Computed values

Q: What does r2SCAN+D3(BJ)-ATM give for orthorhombic beryllium zinc telluride BeZnTe2 [Pmn2_1] (-2.4% uniaxial strain parallel to [001])?
A: The mean electronic relative permittivity is 7.377 and the long-wavelength refractive index (mean over directions) is 2.716.

Q: What does rVV10 give for rhombohedral SnAs2Se2Te2 [R3m] (lattice parameters set to SnSb2Se2Te2 values)?
A: The mean distance to the nearest neighbour is 2.909 Å and the mean distance from the As site to its first shell of neighbours is 2.904 Å.

Task: estimate the WC result for Hf2TiZr6Ag3 [Cmmm] (+1.5% biaxial strain in the (001) plane).
Answer: calculated band gap 0.00 eV

Task: estimate the MACE-MPA-0 (machine-learned potential) result for tetragonal La-Rh-Pd compound LaRh2Pd4 [I4/mmm].
Answer: lowest optical phonon at the zone centre (negative if imaginary) 68.70 cm⁻¹

Q: What does r2SCAN give for YNiCdSi2 [I-4m2]?
A: The lowest optical phonon at the zone centre (negative if imaginary) is 103.5 cm⁻¹.

Q: What does DSH give for brownmillerite Sr2In2O5 [Ima2] (+1.6% uniaxial strain along [100], other dimensions held)?
A: The calculated band gap is 3.52 eV.

Q: What does PBEsol+DMFT give for orthorhombic Mn7S3Te4 [Imm2] (remark: not the ground state)?
A: The largest lasting moment of a d shell in the paramagnet is 4.570 μB and the largest instantaneous moment of a d shell is 4.608 μB.

Q: What does PBEsol+DMFT give for tetragonal Hf-Nb-Zn compound Hf2Nb2Zn [I4/mmm]?
A: The largest lasting moment of a d shell in the paramagnet is 0.109 μB, the largest instantaneous moment of a d shell is 1.739 μB and the mass enhancement of the quasiparticles is 1.053.

Task: estimate the PBEsol result for TiO2 [I-4] (on the lattice of GeO2).
Answer: mean distance to the nearest neighbour 1.790 Å and mean distance from the Ti site to its 4 nearest neighbours 1.796 Å

Q: What does MACE-MPA-0 (machine-learned potential) give for Sb3AsNb4O16 [P1]?
A: The bulk modulus is 48 GPa.

Q: What does HSE06 give for CsRb3Se2 [P-4m2]?
A: The calculated band gap is 2.56 eV.

Task: estimate the LDA result for orthorhombic Pt-Cd-Zn compound Pt2CdZn [Pmmm].
Answer: energy of formation -0.42 eV/atom

Task: estimate the non-SCC DFTB (tight binding) result for orthorhombic tridymite (SiO2) [C222_1] (uniaxial ε_[001] = -3%, ε⊥ = 0).
Answer: energy relative to the unstrained cell 2.412 meV/atom and uniaxial stress, positive in tension -1.949 GPa

Q: What does rev-vdW-DF2 give for monoclinic HfZrTiSe5S [Cm] (remark: doubtful: it includes the strain energy of another functional's geometry)?
A: The energy of mixing from HfZrTiS6 and HfZrTiSe6 in the Cm structure is 4.677 meV/atom.

Q: What does PBEsol give for hexagonal Na3P [P63/mmc]?
A: The elastic Debye temperature is 339.1 K.

Q: What does rVV10 give for tetragonal Ni-Pd-Zn compound Ni2PdZn3 [P4/mmm] (remark: doubtful: it includes the strain energy of another functional's geometry)?
A: The energy of formation is -0.30 eV/atom.